First-principles data

F-adsorbed Ag(100) (θ = 24.1 F/nm², initially adsorbate-free surface), A = 1.33 nm² per surface cell
functional: r²SCAN+rVV10
remark: a rebuilt layer, which a real surface needn't reach
mean Bader charge before the modification (lifted surface Ag bonded to 3 F of the added atoms): 0.00 e
mean Bader charge after the modification (lifted surface Ag bonded to 3 F of the added atoms): 0.48 e
mean length of the intact back bonds to Ag before the modification (lifted surface Ag bonded to 3 F of the added atoms): 2.873 Å
mean length of the intact back bonds to Ag after the modification (lifted surface Ag bonded to 3 F of the added atoms): 2.916 Å

Si, Pt–O complex (Pt_Si–Oᵢ), net magnetization 1 μB (q = +1), 0 μB (q = 0)
functional: DD-r²SCAN
remark: such values missed their lab check
emission width at 0 K (electron capture at charge +1): 0.12 eV

polar orthorhombic HfO₂ [No. 29], Mg–H complex (Mg_Hf–Hᵢ), charge 0, spin 1/2, about C1 symmetry, nucleus: O with 1 Mg at 2.10 Å and 2 Hf at 2.24 to 2.27 Å, with the most spin
functional: HSE06 hybrid DFT
remark: this charge is never the stable one; the electron may be partly the host's own
principal ¹⁷O hyperfine value (smallest in size): 78.1 MHz
principal ¹⁷O hyperfine value (middle in size): 79.5 MHz
principal ¹⁷O hyperfine value (largest in size): -300 MHz
core-polarization part of the isotropic ¹⁷O hyperfine coupling: 107 MHz

single Pd adatom on a MoSe₂ monolayer
functional: r²SCAN+rVV10
remark: this method missed its lab check on metal adatoms
adsorption energy from the free atom (negative if bound): -2.479 eV